Simulation summary

formula & symmetry & functional & result \\
\hline
intermetallic Ca2Ni9Ga & #65 & r2SCAN meta-GGA & PDOS(EF) of calcium 3d orbitals per eV per atom of Ca 0.14; PDOS(EF) of nickel 3d orbitals per eV per atom of Ni 0.80; PDOS(EF) of gallium 4s orbitals per eV per atom of Ga 0.055; PDOS(EF) of gallium 4p orbitals per eV per atom of Ga 0.27 \\
intermetallic LaMgAg4 & #216 & r2SCAN meta-GGA & PDOS(EF) of lanthanum 5d orbitals per eV per atom of La 0.95; PDOS(EF) of lanthanum 4f orbitals per eV per atom of La 0.19; PDOS(EF) of silver 4d orbitals per eV per atom of Ag 0.048 \\
intermetallic CaMg2Ga6 & #71 & r2SCAN meta-GGA & PDOS(EF) of calcium 3d orbitals per eV per atom of Ca 0.19; PDOS(EF) of gallium 4s orbitals per eV per atom of Ga 0.025; PDOS(EF) of gallium 4p orbitals per eV per atom of Ga 0.30 \\
CuSn2SeS3 & #166 & r2SCAN meta-GGA & PDOS(EF) of copper 3d orbitals per eV per atom of Cu 0.15; PDOS(EF) of tin 5s orbitals per eV per atom of Sn 0.44; PDOS(EF) of tin 5p orbitals per eV per atom of Sn 0.026; PDOS(EF) of selenium 4p orbitals per eV per atom of Se 0.32; PDOS(EF) of sulfur 3p orbitals per eV per atom of S 0.37 \\
intermetallic WCrMn & #74 & r2SCAN meta-GGA & PDOS(EF) of tungsten 5d orbitals per eV per atom of W 0.77; PDOS(EF) of chromium 3d orbitals per eV per atom of Cr 1.07; PDOS(EF) of manganese 3d orbitals per eV per atom of Mn 0.90 \\
Th2Ag & I4/mcm & r2SCAN meta-GGA & PDOS(EF) of thorium 6d orbitals per eV per atom of Th 1.17; PDOS(EF) of thorium 5f orbitals per eV per atom of Th 0.39; PDOS(EF) of silver 4d orbitals per eV per atom of Ag 0.083 \\
intermetallic SrRh2Sn2 & #129 & r2SCAN meta-GGA & PDOS(EF) of strontium 4d orbitals per eV per atom of Sr 0.41; PDOS(EF) of rhodium 4d orbitals per eV per atom of Rh 0.46; PDOS(EF) of tin 5s orbitals per eV per atom of Sn 0.043; PDOS(EF) of tin 5p orbitals per eV per atom of Sn 0.44 \\
intermetallic SrMg2In & #63 & r2SCAN meta-GGA & PDOS(EF) of strontium 4d orbitals per eV per atom of Sr 0.81; PDOS(EF) of indium 5s orbitals per eV per atom of In 0.020; PDOS(EF) of indium 5p orbitals per eV per atom of In 0.85 \\
intermetallic AuGa8 & #139 & r2SCAN meta-GGA & PDOS(EF) of gold 5d orbitals per eV per atom of Au 0.097; PDOS(EF) of gallium 4s orbitals per eV per atom of Ga 0.13; PDOS(EF) of gallium 4p orbitals per eV per atom of Ga 0.24 \\
La2Ni4AgSn3 & P-4m2 & r2SCAN meta-GGA & PDOS(EF) of lanthanum 5d orbitals per eV per atom of La 0.79; PDOS(EF) of lanthanum 4f orbitals per eV per atom of La 0.089; PDOS(EF) of nickel 3d orbitals per eV per atom of Ni 0.72; PDOS(EF) of silver 4d orbitals per eV per atom of Ag 0.088; PDOS(EF) of tin 5s orbitals per eV per atom of Sn 0.043; PDOS(EF) of tin 5p orbitals per eV per atom of Sn 0.54 \\
Zr3Rh2Au & P4/mmm & r2SCAN meta-GGA & PDOS(EF) of zirconium 4d orbitals per eV per atom of Zr 1.11; PDOS(EF) of rhodium 4d orbitals per eV per atom of Rh 0.62; PDOS(EF) of gold 5d orbitals per eV per atom of Au 0.15 \\
intermetallic ZrTi2Ni & #63 & r2SCAN meta-GGA & PDOS(EF) of zirconium 4d orbitals per eV per atom of Zr 0.57; PDOS(EF) of titanium 3d orbitals per eV per atom of Ti 0.70; PDOS(EF) of nickel 3d orbitals per eV per atom of Ni 0.24 \\
CaPd2Al4 & P42/mnm & r2SCAN meta-GGA & PDOS(EF) of calcium 3d orbitals per eV per atom of Ca 0.47; PDOS(EF) of palladium 4d orbitals per eV per atom of Pd 0.16; PDOS(EF) of aluminum 3p orbitals per eV per atom of Al 0.37 \\
CuAgZnGa & F-43m & r2SCAN meta-GGA & PDOS(EF) of copper 3d orbitals per eV per atom of Cu 0.055; PDOS(EF) of silver 4d orbitals per eV per atom of Ag 0.040; PDOS(EF) of zinc 3d orbitals per eV per atom of Zn 0.005; PDOS(EF) of gallium 4s orbitals per eV per atom of Ga 0.080; PDOS(EF) of gallium 4p orbitals per eV per atom of Ga 0.32 \\
TiAu5Zn4 & Pmmm & r2SCAN meta-GGA & PDOS(EF) of titanium 3d orbitals per eV per atom of Ti 1.21; PDOS(EF) of gold 5d orbitals per eV per atom of Au 0.074; PDOS(EF) of zinc 3d orbitals per eV per atom of Zn 0.005 \\
CoIrZnAl & F-43m & r2SCAN meta-GGA & PDOS(EF) of cobalt 3d orbitals per eV per atom of Co 0.34; PDOS(EF) of iridium 5d orbitals per eV per atom of Ir 0.21; PDOS(EF) of zinc 3d orbitals per eV per atom of Zn 0.016; PDOS(EF) of aluminum 3p orbitals per eV per atom of Al 0.17 \\
La6P2SeS3 & C2/m & r²SCAN+rVV10 & PDOS(EF) of lanthanum 5d orbitals per eV per atom of La 0.57; PDOS(EF) of lanthanum 4f orbitals per eV per atom of La 0.12; PDOS(EF) of phosphorus 3p orbitals per eV per atom of P 0.072; PDOS(EF) of selenium 4p orbitals per eV per atom of Se 0.050; PDOS(EF) of sulfur 3p orbitals per eV per atom of S 0.052 \\
Mg2MnAl3S8 & R-3m & r2SCAN meta-GGA & PDOS(EF) of manganese 3d orbitals per eV per atom of Mn 0.58; PDOS(EF) of aluminum 3p orbitals per eV per atom of Al 0.004; PDOS(EF) of sulfur 3p orbitals per eV per atom of S 0.16 \\
intermetallic V6PtSn & #200 & r2SCAN meta-GGA & PDOS(EF) of vanadium 3d orbitals per eV per atom of V 1.15; PDOS(EF) of platinum 5d orbitals per eV per atom of Pt 0.44; PDOS(EF) of tin 5s orbitals per eV per atom of Sn 0.020; PDOS(EF) of tin 5p orbitals per eV per atom of Sn 0.18 \\
Ti5B2Se & I4/mcm & r2SCAN meta-GGA & PDOS(EF) of titanium 3d orbitals per eV per atom of Ti 1.00; PDOS(EF) of boron 2p orbitals per eV per atom of B 0.10; PDOS(EF) of selenium 4p orbitals per eV per atom of Se 0.032 \\
CaAu2Ga2 & P4/nmm & r2SCAN meta-GGA & PDOS(EF) of calcium 3d orbitals per eV per atom of Ca 0.38; PDOS(EF) of gold 5d orbitals per eV per atom of Au 0.095; PDOS(EF) of gallium 4s orbitals per eV per atom of Ga 0.044; PDOS(EF) of gallium 4p orbitals per eV per atom of Ga 0.48 \\
intermetallic La4In3Sn & #139 & r2SCAN meta-GGA & PDOS(EF) of lanthanum 5d orbitals per eV per atom of La 0.38; PDOS(EF) of lanthanum 4f orbitals per eV per atom of La 0.097; PDOS(EF) of indium 5s orbitals per eV per atom of In 0.067; PDOS(EF) of indium 5p orbitals per eV per atom of In 0.28; PDOS(EF) of tin 5s orbitals per eV per atom of Sn 0.060; PDOS(EF) of tin 5p orbitals per eV per atom of Sn 0.32 \\
intermetallic Nb2V2Mo3 & #12 & r2SCAN meta-GGA & PDOS(EF) of niobium 4d orbitals per eV per atom of Nb 0.55; PDOS(EF) of vanadium 3d orbitals per eV per atom of V 0.96; PDOS(EF) of molybdenum 4d orbitals per eV per atom of Mo 0.41 \\
Ti20Si12C & P2/m & r2SCAN meta-GGA & PDOS(EF) of titanium 3d orbitals per eV per atom of Ti 0.79; PDOS(EF) of silicon 3p orbitals per eV per atom of Si 0.066; PDOS(EF) of carbon 2p orbitals per eV per atom of C 0.067 \\
lithium chromium tin oxide (Li4Cr3Sn5O16) & #8 & r²SCAN+U & PDOS(EF) of chromium 3d orbitals per eV per atom of Cr 0.074; PDOS(EF) of tin 5s orbitals per eV per atom of Sn 0.025; PDOS(EF) of tin 5p orbitals per eV per atom of Sn 0.004; PDOS(EF) of oxygen 2p orbitals per eV per atom of O 0.009 \\
scandium chromium germanide (Sc2Cr4Ge5) & #72 & r2SCAN meta-GGA & PDOS(EF) of scandium 3d orbitals per eV per atom of Sc 0.45; PDOS(EF) of chromium 3d orbitals per eV per atom of Cr 0.64; PDOS(EF) of germanium 4s orbitals per eV per atom of Ge 0.037; PDOS(EF) of germanium 4p orbitals per eV per atom of Ge 0.17 \\
lanthanum nickel germanide (La2Ni9Ge) & #65 & r2SCAN meta-GGA & PDOS(EF) of lanthanum 5d orbitals per eV per atom of La 0.29; PDOS(EF) of lanthanum 4f orbitals per eV per atom of La 0.046; PDOS(EF) of nickel 3d orbitals per eV per atom of Ni 0.71; PDOS(EF) of germanium 4s orbitals per eV per atom of Ge 0.012; PDOS(EF) of germanium 4p orbitals per eV per atom of Ge 0.34 \\
intermetallic Au2In3Sn & #160 & r2SCAN meta-GGA & PDOS(EF) of gold 5d orbitals per eV per atom of Au 0.077; PDOS(EF) of indium 5s orbitals per eV per atom of In 0.10; PDOS(EF) of indium 5p orbitals per eV per atom of In 0.31; PDOS(EF) of tin 5s orbitals per eV per atom of Sn 0.085; PDOS(EF) of tin 5p orbitals per eV per atom of Sn 0.40 \\
palladium vanadium telluride (PdVTe2) & #53 & r²SCAN+rVV10 & PDOS(EF) of palladium 4d orbitals per eV per atom of Pd 0.20; PDOS(EF) of vanadium 3d orbitals per eV per atom of V 0.66; PDOS(EF) of tellurium 5s orbitals per eV per atom of Te 0.008; PDOS(EF) of tellurium 5p orbitals per eV per atom of Te 0.25 \\
intermetallic Y4Fe4Al & #12 & r2SCAN meta-GGA & PDOS(EF) of yttrium 4d orbitals per eV per atom of Y 0.39; PDOS(EF) of iron 3d orbitals per eV per atom of Fe 0.53; PDOS(EF) of aluminum 3p orbitals per eV per atom of Al 0.30 \\
intermetallic MgZn7Ga12 & #148 & r2SCAN meta-GGA & PDOS(EF) of zinc 3d orbitals per eV per atom of Zn 0.012; PDOS(EF) of gallium 4s orbitals per eV per atom of Ga 0.11; PDOS(EF) of gallium 4p orbitals per eV per atom of Ga 0.32 \\
Y2NiAuAl4 & Amm2 & r2SCAN meta-GGA & PDOS(EF) of yttrium 4d orbitals per eV per atom of Y 0.37; PDOS(EF) of nickel 3d orbitals per eV per atom of Ni 0.18; PDOS(EF) of gold 5d orbitals per eV per atom of Au 0.044; PDOS(EF) of aluminum 3p orbitals per eV per atom of Al 0.15 \\